DFT results

With DFT-PBE, we obtain for GaAl2P2As (space group P3m1) ((10-10) biaxial strain, ε = +1.5%) a direction-averaged hole mass mh (harmonic mean) of 0.201 m_e, a strain-induced change in total energy of 4.572 meV per atom and an average in-plane stress (tensile positive) of 2.261 GPa.
With DFT-PBE, we obtain for TaScBa2O6 (space group Pmm2) (remark: doubtful) a direction-averaged hole mass mh (harmonic mean) of 1.703 m_e.
With DFT-PBEsol, we obtain for AlGaSc2O6 (space group R3) (+2.25% shear deformation between [0001] and [1-100]) (remark: doubtful) a direction-averaged hole mass mh (harmonic mean) of 1.526 m_e.
Calculations on Sn3GeO8 (space group Immm) with TPSS yield a direction-averaged hole mass mh (harmonic mean) of 1.375 m_e.
With r2SCAN+rVV10, we obtain for GaInSc2S6 (space group Cm) ((001) biaxial strain, ε = +2%) a direction-averaged hole mass mh (harmonic mean) of 0.815 m_e.
Calculations on a nanosheet of Mo3WS8 (uniaxial strain of +4.5% parallel to the shortest primitive vector, no Poisson relaxation) with DFT-PBEsol yield a direction-averaged hole mass mh (harmonic mean) of 2.176 m_e, a strain-induced change in total energy of 22.40 meV per atom and a 2D uniaxial stress σ (positive in tension) of 5.445 N/m.
With DFT (r2SCAN), we obtain for a nanosheet of Mo2SSe3 (both in-plane lattice constants changed by +0.75%) (remark: doubtful) a direction-averaged hole mass mh (harmonic mean) of 3.154 m_e.
With DFT-PBE, we obtain for W3MoO12 (space group P4/mmm) (remark: doubtful: the gap is so narrow that the bands may be inverted) a direction-averaged hole mass mh (harmonic mean) of 1.693 m_e.
Calculations on Ga2InAlS6 (space group R3) with PBE+D3 yield a direction-averaged hole mass mh (harmonic mean) of 0.651 m_e.
With DFT (LDA), we obtain for Al2Mg3N4 (space group C2/c) (+3% (100) biaxial strain, out-of-plane dimension fixed) (remark: doubtful) a direction-averaged hole mass mh (harmonic mean) of 0.679 m_e.
Calculations on cubic BaCl2 (ε_[001] = +1.5%, uniaxial) with DFT (LDA) yield a direction-averaged hole mass mh (harmonic mean) of 1.043 m_e, a strain-induced change in total energy of 0.880 meV per atom and a uniaxial stress σ (positive in tension) of 0.660 GPa.
Calculations on Zn5Se3Te2 (space group Imm2) (ε_[001] = -1%, uniaxial) with DFT (r2SCAN) yield a direction-averaged hole mass mh (harmonic mean) of 0.407 m_e, a strain-induced change in total energy of 0.410 meV per atom and a uniaxial stress σ (positive in tension) of -0.491 GPa.
Calculations on hexagonal BN ((0001) biaxial strain, ε = -0.75%) with rev-vdW-DF2 (remark: doubtful) yield a direction-averaged hole mass mh (harmonic mean) of 0.923 m_e.
With PBE+D3, we obtain for GaAlCu2O4 (space group P-31m) (remark: doubtful) a direction-averaged hole mass mh (harmonic mean) of 4.088 m_e.
Calculations on In4SeS3 (space group P-3m1) (+2% biaxial strain in the (0001) plane) with PBE+D3(BJ) yield a direction-averaged hole mass mh (harmonic mean) of 0.132 m_e, a strain-induced change in total energy of 5.366 meV per atom and an average in-plane stress (tensile positive) of 1.553 GPa.
Calculations on Zn3HgS2Se2 (space group P3m1) with PBE+D3 (remark: doubtful: the gap is so narrow that the bands may be inverted) yield a direction-averaged hole mass mh (harmonic mean) of 0.169 m_e.